[TPSS] Hf₂SnGeO₈ [Immm, no. 71] (remark: doubtful: it includes the strain energy of another functional's geometry): HfGeO₄–HfSnO₄ mixing energy (Cmmm endmembers as reference) = 4.828 meV per atom